Simulation summary

HgPbSTe (R3m), on the lattice of CdPbSTe
functional: LDA
DOS within ~0.2 eV of E_F: 0.265 states/eV per atom
mean carrier speed at the Fermi energy: 5.075 10⁵ m/s